Simulation summary

Compound & Space group & System & Method & Remark & Result \\
\hline
Nb3W4Mo & No. 123 & -3% axial strain in the [110] direction & DFT (LDA) & - & D(E) averaged from about 0.2 eV below to about 0.2 eV above EF 0.487 states/eV per atom \\
Cu3BS4 & I-42m & - & DFT-HSE06 & - & D(E) averaged from about 0.2 eV below to about 0.2 eV above EF 0.510 states/eV per atom \\
Cu8Si & No. 139 & - & DFT-r2SCAN & doubtful: the k-mesh, or the interpolation on it, may be too coarse & D(E) averaged from about 0.2 eV below to about 0.2 eV above EF 0.252 states/eV per atom \\
TaMo2B2 & No. 127 & +2.4% (001) biaxial strain & r2SCAN+SOC & - & D(E) averaged from about 0.2 eV below to about 0.2 eV above EF 0.512 states/eV per atom; E_strain 25.02 meV/atom; direction-averaged in-plane stress σip (positive for tension) 13.46 GPa \\
Ni3Ag7 & C2/m & - & DFT-PBEsol & doubtful: the average over energy may be far from the value at the Fermi level itself, and can even change the other way & D(E) averaged from about 0.2 eV below to about 0.2 eV above EF 0.681 states/eV per atom \\
In3Se4 & No. 166 & -2.4% axial strain in the [1-100] direction & r2SCAN+D3(BJ) & - & D(E) averaged from about 0.2 eV below to about 0.2 eV above EF 0.155 states/eV per atom; E_strain 3.883 meV/atom; applied uniaxial stress (σ > 0 for tension) -2.001 GPa \\
RbAuF4 (rubidium tetrafluoroaurate) & No. 123 & at 10 GPa & DFT-r2SCAN & - & D(E) averaged from about 0.2 eV below to about 0.2 eV above EF 0.145 states/eV per atom \\
TmNiGe & No. 194 & using the TmAuGe cell parameters & DFT-HSE06 & - & D(E) averaged from about 0.2 eV below to about 0.2 eV above EF 0.503 states/eV per atom; degree of spin polarisation around EF -2.71 %; largest local spin magnetic moment μ_spin 1.985 μ_B \\
IrCu2Al3 & No. 164 & - & DFT-HSE06 & - & D(E) averaged from about 0.2 eV below to about 0.2 eV above EF 0.207 states/eV per atom \\
Pd2InPb3 & No. 42 & - & optPBE-vdW & - & D(E) averaged from about 0.2 eV below to about 0.2 eV above EF 0.438 states/eV per atom \\
TaMnGaC & No. 187 & - & TASK & - & D(E) averaged from about 0.2 eV below to about 0.2 eV above EF 0.458 states/eV per atom; degree of spin polarisation around EF 6.48 %; largest local spin magnetic moment μ_spin 2.879 μ_B \\
LaNi & No. 63 & -1% (001) biaxial strain & DFT-r2SCAN & - & D(E) averaged from about 0.2 eV below to about 0.2 eV above EF 0.809 states/eV per atom; mean carrier speed at the Fermi energy 4.087 10⁵ m/s; E_strain 0.701 meV/atom; direction-averaged in-plane stress σip (positive for tension) -0.512 GPa \\
AgCu6In & P-6m2 & - & DFT-r2SCAN & doubtful & D(E) averaged from about 0.2 eV below to about 0.2 eV above EF 0.203 states/eV per atom \\
NbMn2Fe & No. 123 & - & DFT-PBEsol & - & D(E) averaged from about 0.2 eV below to about 0.2 eV above EF 1.131 states/eV per atom; mean carrier speed at the Fermi energy 2.574 10⁵ m/s; degree of spin polarisation around EF 41.88 %; Hill-averaged shear modulus GH 80.53 GPa; Hill Young's modulus EH 216.2 GPa; C11 320.0 GPa \\
FeZnPb2O6 & No. 146 & +1.5% axial strain in the [0001] direction & DFT-PBEsol & - & D(E) averaged from about 0.2 eV below to about 0.2 eV above EF 0.243 states/eV per atom; degree of spin polarisation around EF -42.15 %; largest local spin magnetic moment μ_spin 3.642 μ_B; E_strain 0.904 meV/atom; applied uniaxial stress (σ > 0 for tension) 1.793 GPa \\
KCu4S3 & P4/mmm & -2% biaxial strain in the (001) plane & HSE03 & - & D(E) averaged from about 0.2 eV below to about 0.2 eV above EF 0.366 states/eV per atom \\
SrPdCu4 & No. 187 & - & vdW-DF-cx & - & D(E) averaged from about 0.2 eV below to about 0.2 eV above EF 0.279 states/eV per atom \\
TaTi2SiC4 & No. 156 & (10-10) in-plane biaxial strain of -4.5%, no out-of-plane cell relaxation & DFT-HSE06 & - & D(E) averaged from about 0.2 eV below to about 0.2 eV above EF 0.185 states/eV per atom; E_strain 78.12 meV/atom; direction-averaged in-plane stress σip (positive for tension) -24.09 GPa \\
TiAl7 & No. 225 & - & DFT-HSE06 & - & D(E) averaged from about 0.2 eV below to about 0.2 eV above EF 0.541 states/eV per atom; C11 138.0 GPa; C12 77.38 GPa \\
Nb6GaSn & No. 200 & - & AM05 & - & D(E) averaged from about 0.2 eV below to about 0.2 eV above EF 1.545 states/eV per atom \\
La2Ru2CPb2 & No. 12 & at 1 GPa & DFT-PBEsol & - & D(E) averaged from about 0.2 eV below to about 0.2 eV above EF 0.576 states/eV per atom \\
Ba3O & Cmme & - & DFT-r2SCAN & - & D(E) averaged from about 0.2 eV below to about 0.2 eV above EF 1.059 states/eV per atom \\
Y2NiZn & No. 11 & - & r2SCAN+rVV10 & - & D(E) averaged from about 0.2 eV below to about 0.2 eV above EF 0.834 states/eV per atom \\
HfZr3Sb2P2 & P3m1 & -1.5% biaxial strain in the (10-10) plane & vdW-DF & - & D(E) averaged from about 0.2 eV below to about 0.2 eV above EF 0.254 states/eV per atom \\